* C₁₆H₁₀F₄I₂N₆O₂ (space group P1̄): r2SCAN+rVV10 nearest neighbours (C–I) 2.09 Å
* alpha-LiAlH₄ (space group P2₁/c): DFT-r2SCAN electrons per atom (filled shells, Al 3p) 1.7, band centre from the valence band top (filled shells, Al 3p) -1.67 eV, electrons per atom (filled shells, H 1s) 1.3, band centre from the valence band top (filled shells, H 1s) -1.97 eV